[Meep, on r2SCAN with the gap of HSE06] orthorhombic CaLaAgSe3 (#62), gap: HSE06, wavelength: 254, period: 100, width: 30, height: 150: wire-grid extinction ratio at 254 nm = 52.6 dB, wire-grid transmittance at 254 nm = 43 %